formula & space group & system & method & remark & result \\
\hline
K$_2$AuBr$_4$ & #123 & rubidium dopant on a potassium site, sublattice concentration 1/8 & r2SCAN+D4 & - & density of states N(E) averaged over approximately E$_{F}$ ± 0.4 eV 0.307 states/eV per atom \\
VZrCN & R$\bar{3}$m, no. 166 & - & GGA-PBEsol & - & density of states N(E) averaged over approximately E$_{F}$ ± 0.4 eV 0.476 states/eV per atom \\
Ta$_{4}$Cr$_{2}$C$_{3}$ & P3m1, no. 156 & W$_{Ta}$ (site 4 of 4), on 1 of 16 sublattice sites & GGA-PBEsol & - & density of states N(E) averaged over approximately E$_{F}$ ± 0.4 eV 0.439 states/eV per atom \\
BaIrPdIn$_{2}$ & Cmme, no. 67 & - & GGA-PBEsol & - & density of states N(E) averaged over approximately E$_{F}$ ± 0.4 eV 0.553 states/eV per atom \\
La$_{3}$Pt$_{2}$In$_{3}$ & P$\bar{6}$2m, no. 189 & Gd$_{La}$, on 1 of 9 sublattice sites & SCAN+rVV10 & - & density of states N(E) averaged over approximately E$_{F}$ ± 0.4 eV 0.576 states/eV per atom; spin polarization ratio near the Fermi energy -0.93 %; M$_{tot}$ per cell 7.28 μB; largest atomic spin magnetic moment 6.943 μB \\
Mn4Pd5Ag & P4/mmm & Fe substituting for Mn (next to 1 Ag, 5 Mn and 8 Pd), 25% Fe & r2SCAN-L & not the ground state & density of states N(E) averaged over approximately E$_{F}$ ± 0.4 eV 0.513 states/eV per atom; spin polarization ratio near the Fermi energy -48.51 %; M$_{tot}$ per cell 16.91 μB; largest atomic spin magnetic moment 4.057 μB \\
MgLaRhSi$_{2}$ & I$\bar{4}$m2, no. 119 & Sn$_{Si}$, on 1 of 10 sublattice sites & MS1 & - & density of states N(E) averaged over approximately E$_{F}$ ± 0.4 eV 0.474 states/eV per atom \\
Pd2NiAu3Sn6 & C2/m & - & GGA-PBEsol & - & density of states N(E) averaged over approximately E$_{F}$ ± 0.4 eV 0.400 states/eV per atom \\
HfTiSSe3 & P3m1 & - & DFT-LDA & - & density of states N(E) averaged over approximately E$_{F}$ ± 0.4 eV 0.340 states/eV per atom \\
MgLaRhGe2 & I-4m2 & - & GGA-PBEsol & - & density of states N(E) averaged over approximately E$_{F}$ ± 0.4 eV 0.520 states/eV per atom \\
PtZn$_{3}$ & Pm$\bar{3}$m, no. 221 & V$_{Zn}^{×}$, 32 atoms per supercell & DFT-LDA & - & density of states N(E) averaged over approximately E$_{F}$ ± 0.4 eV 0.315 states/eV per atom \\
Hf5Si3 & P63/mcm & - & WC & - & density of states N(E) averaged over approximately E$_{F}$ ± 0.4 eV 0.487 states/eV per atom \\
RuPtNi$_{2}$Al$_{4}$ & P4/mmm, no. 123 & - & GGA-PBEsol & - & density of states N(E) averaged over approximately E$_{F}$ ± 0.4 eV 0.389 states/eV per atom \\
HfWMo2Si8 & Cmmm & - & HLE17 & - & density of states N(E) averaged over approximately E$_{F}$ ± 0.4 eV 0.235 states/eV per atom \\
In$_{13}$Bi$_{3}$ & Amm2, no. 38 & H$_{i}^{×}$, 32 atoms per supercell & DFT-LDA & - & density of states N(E) averaged over approximately E$_{F}$ ± 0.4 eV 0.456 states/eV per atom \\
WAlO4 & Cmmm & La substituting for W, 1 in 4 & HSE & doubtful: the average over energy may be far from the value at the Fermi level itself, and can even change the other way & density of states N(E) averaged over approximately E$_{F}$ ± 0.4 eV 0.116 states/eV per atom \\